First-principles data

1. ordered Hf0.5Zr0.5O2 in Pc, (Si(Hf) + Ga(Hf)) complex, polar orthorhombic phase, Hf and Zr in alternate (001) planes, charge -1, atom: Si with 4 O at 1.64 to 1.69 Å, part of the defect: r2SCAN ground-state partial charge on silicon from Bader analysis 3.18 e
2. Si(100)-(2×1), with one Cl on each dimer atom, surface Si atom (bonded to Cl and 2 Si, and to C of the adsorbate; 1.8 Å below the adsorbate-free surface's top heavy atom) beside reacted butanal (inserted into a surface Si-Si bond), coverage 0.85 per nm²: r2SCAN on r2SCAN+rVV10 geometries (remark: other products may be lower) Bader effective charge of silicon in the ground state 1.38 e, Si Bader charge (core-hole state, incl. hole charge) 0.18 e